Computed values

Q: What does DFT (r2SCAN) give for a substitutional selenium dopant (Se$_\text{C}$) in carbon (C) (space group #227) (charge state +2)?
A: The isotropic on-site force constant of Se is 53.0 eV/Å².

Q: What does a mean-field microkinetic model on optB88-vdW//rev-vdW-DF2 (worse than guessing on published processes) give for thermal ALD of CoAl on Al/Co-terminated CoAl(110) from Co(iPr-dad)2, then Al(N(CH3)2)3, then H2 (doses: 10 Pa for 2 s then 100 Pa for 10 s then 100 Pa for 10 s, with 5 s purges, iPr-dad: 1,4-diisopropyl-1,4-diazabutadiene) (remark: this model missed its lab check; the model has no sink for the precursor's carbon, so any that stays limits growth; self-limited growth, off the film's composition; the amount may depend on the film's assumed reach)?
A: The net areal density of Al atoms added per cycle at 400 °C is 3.4 atoms/nm² and the net areal density of Co atoms added per cycle at 400 °C is 0.92 atoms/nm².

Task: estimate the rev-vdW-DF2 result for an ordered monolayer of the sulfonic acid C4H10O3S (R-SO3H → RSO3* + H*, R = butyl, H* on a surface anion) on bare α-Al$_{2}$O$_{3}$(0001) slab (coverage 5.11 molecules nm⁻², 1 per surface cell) (remark: this kind of calculation missed its lab check; such changes were mostly too negative).
Answer: ΔWF upon coating (vacuum-level offset, band bending not included) -2.04 eV

Q: What does HISS give for As on O's site in monoclinic HfO2 (space group P21/c) (on the O site with 4 Hf neighbours at a mean 2.20 Å, net spin 0 μB at charge +3 and 1 μB at charge +2, in a metastable form at charge +2) (remark: it has rearranged away from the named sites; one charge is never the lowest (negative U); the host also self-traps holes; such values missed their lab check)?
A: The FWHM at 0 K of the luminescence from hole capture by a centre of charge +2 is 0.58 eV.

Q: What does HSE06 on r2SCAN geometries give for a Zn atom (bonded to 4 O; 2.58 Å from the defect) at interstitial H (charge -1; as a hydroxyl; nearest metals Ga at 2.2 Å, Zn at 2.2 Å, Ga at 2.5 Å, Zn at 2.6 Å and In at 3.1 Å) in amorphous In-Ga-Zn oxide (In:Ga:Zn = 4:2:3) (remark: such values missed their lab check; a learned potential made the glass; metals trap two of the electrons, and in HSE06 such forms are almost never as stable as charge +1; includes a lasting rearrangement of the glass)?
A: The QCC C_Q for Zn-67 is 46.7 MHz.

Q: What does ωB97M-V//ωB97X-D3(BJ) give for gaseous IrCp(NCMe) (name: (acetonitrile)(cyclopentadienyl)iridium)?
A: The GS spin multiplicity is 3.

Q: What does r2SCAN + spin-orbit coupling give for CaPtIn (space group #62) (r2SCAN-relaxed structure, b < a < c)?
A: The G/A (ballistic) across (001) is 0.290 ×10¹⁵ S/m², the G/A (ballistic) across (100) is 0.342 ×10¹⁵ S/m², the G/A (ballistic) across (010) is 0.519 ×10¹⁵ S/m², the G/A (ballistic) across (110) is 0.494 ×10¹⁵ S/m², the G/A (ballistic) across (101) is 0.338 ×10¹⁵ S/m² and the G/A (ballistic) across (011) is 0.487 ×10¹⁵ S/m².

Task: estimate the RPBE//rev-vdW-DF2 result for the reaction SiH2OH* → SiH2* + OH* on Ru/Si-terminated CsCl-type RuSi(110) (remark: not checked against measurements).
Answer: surface reaction energy ΔE, each adsorbate in its own cell 0.89 eV